{"formula": "Tl₃AgU₂Se₆", "sg": "C2/m", "xc": "r2SCAN+rVV10", "magnetization M [μ_B/atom]": 0.33}